Simulation summary

Task: estimate the r2SCAN+rVV10 result for In2 Ni1 Se4 (No. 1) (at 300 K).
Answer: κ$_L$ along a in a single 100 nm grain 1.4 W m-1 K-1, grain-interior phonon thermal conductivity parallel to b at 100 nm grain size 1.4 W m-1 K-1 and phonon thermal conductivity in the c direction inside one 100 nm grain 1.5 W m-1 K-1

Task: estimate the DFT (r2SCAN) result for AgRu2(P2O7)2 (P-1) (at 600 K).
Answer: κ$_L$ along a in a single 100 nm grain 1.5 W m-1 K-1, grain-interior phonon thermal conductivity parallel to b at 100 nm grain size 1.3 W m-1 K-1 and phonon thermal conductivity in the c direction inside one 100 nm grain 1.1 W m-1 K-1

Task: estimate the r2SCAN+U result for Sr2MnGaO5 (Ima2) (at 300 K).
Answer: κ$_L$ along a in a single 100 nm grain 2.3 W m-1 K-1, grain-interior phonon thermal conductivity parallel to b at 100 nm grain size 2.7 W m-1 K-1 and phonon thermal conductivity in the c direction inside one 100 nm grain 3.2 W m-1 K-1

Q: What does DFT (r2SCAN) give for Ca2 O4 Pt1 (No. 65) (at 300 K)?
A: The κ$_L$ along a in a single 100 nm grain is 8.0 W m-1 K-1, the grain-interior phonon thermal conductivity parallel to b at 100 nm grain size is 7.0 W m-1 K-1 and the phonon thermal conductivity in the c direction inside one 100 nm grain is 26 W m-1 K-1.

Task: estimate the r2SCAN+rVV10 result for Mg5 Mn1 Sb4 (No. 156) (at 300 K).
Answer: κ$_L$ along a in a single 100 nm grain 1.2 W m-1 K-1, grain-interior phonon thermal conductivity parallel to b at 100 nm grain size 1.2 W m-1 K-1 and phonon thermal conductivity in the c direction inside one 100 nm grain 0.85 W m-1 K-1

Q: What does DFT (r2SCAN) give for Ca1 Mg2 Se3 (No. 71) (at 300 K)?
A: The κ$_L$ along a in a single 100 nm grain is 2.5 W m-1 K-1, the grain-interior phonon thermal conductivity parallel to b at 100 nm grain size is 2.3 W m-1 K-1 and the phonon thermal conductivity in the c direction inside one 100 nm grain is 1.9 W m-1 K-1.

Q: What does DFT (r2SCAN) give for Lu2ZrO5 (Cmcm) (at 300 K)?
A: The κ$_L$ along a in a single 100 nm grain is 7.7 W m-1 K-1, the grain-interior phonon thermal conductivity parallel to b at 100 nm grain size is 4.4 W m-1 K-1 and the phonon thermal conductivity in the c direction inside one 100 nm grain is 7.0 W m-1 K-1.

Q: What does r2SCAN+rVV10 give for MgZnSnSe4 (I-4) (at 300 K)?
A: The κ$_L$ along a in a single 100 nm grain is 2.7 W m-1 K-1, the grain-interior phonon thermal conductivity parallel to b at 100 nm grain size is 2.7 W m-1 K-1 and the phonon thermal conductivity in the c direction inside one 100 nm grain is 2.9 W m-1 K-1.

Q: What does r2SCAN+rVV10 give for Ba4 In2 Se5 Te2 (No. 127) (at 600 K)?
A: The κ$_L$ along a in a single 100 nm grain is 0.49 W m-1 K-1, the grain-interior phonon thermal conductivity parallel to b at 100 nm grain size is 0.49 W m-1 K-1 and the phonon thermal conductivity in the c direction inside one 100 nm grain is 0.48 W m-1 K-1.

Q: What does r2SCAN+U give for Ge1 O6 Sn1 V1 (No. 102) (at 300 K)?
A: The κ$_L$ along a in a single 100 nm grain is 9.4 W m-1 K-1, the grain-interior phonon thermal conductivity parallel to b at 100 nm grain size is 9.4 W m-1 K-1 and the phonon thermal conductivity in the c direction inside one 100 nm grain is 9.7 W m-1 K-1.

Task: estimate the r2SCAN+rVV10 result for Ca1 Sr2 Te3 (No. 71) (at 600 K).
Answer: κ$_L$ along a in a single 100 nm grain 2.4 W m-1 K-1, grain-interior phonon thermal conductivity parallel to b at 100 nm grain size 2.7 W m-1 K-1 and phonon thermal conductivity in the c direction inside one 100 nm grain 2.2 W m-1 K-1

Task: estimate the DFT (r2SCAN) result for Mn1 S3 Y1 (No. 62) (at 600 K).
Answer: κ$_L$ along a in a single 100 nm grain 0.88 W m-1 K-1, grain-interior phonon thermal conductivity parallel to b at 100 nm grain size 1.1 W m-1 K-1 and phonon thermal conductivity in the c direction inside one 100 nm grain 0.88 W m-1 K-1

Task: estimate the DFT (r2SCAN) result for Ge1 O1 S1 Sr1 (No. 57) (at 600 K).
Answer: κ$_L$ along a in a single 100 nm grain 0.78 W m-1 K-1, grain-interior phonon thermal conductivity parallel to b at 100 nm grain size 1.4 W m-1 K-1 and phonon thermal conductivity in the c direction inside one 100 nm grain 3.8 W m-1 K-1

Q: What does DFT (r2SCAN) give for La2 Li1 O6 V1 (No. 2) (at 300 K)?
A: The κ$_L$ along a in a single 100 nm grain is 3.7 W m-1 K-1, the grain-interior phonon thermal conductivity parallel to b at 100 nm grain size is 3.7 W m-1 K-1 and the phonon thermal conductivity in the c direction inside one 100 nm grain is 1.8 W m-1 K-1.

Q: What does DFT (r2SCAN) give for Li3CeBi2 (P-3m1) (at 300 K)?
A: The κ$_L$ along a in a single 100 nm grain is 3.2 W m-1 K-1, the grain-interior phonon thermal conductivity parallel to b at 100 nm grain size is 3.2 W m-1 K-1 and the phonon thermal conductivity in the c direction inside one 100 nm grain is 2.2 W m-1 K-1.

Q: What does DFT (r2SCAN) give for Ba3 Mg1 O9 Sb2 (No. 164) (at 600 K)?
A: The κ$_L$ along a in a single 100 nm grain is 2.4 W m-1 K-1, the grain-interior phonon thermal conductivity parallel to b at 100 nm grain size is 2.4 W m-1 K-1 and the phonon thermal conductivity in the c direction inside one 100 nm grain is 2.1 W m-1 K-1.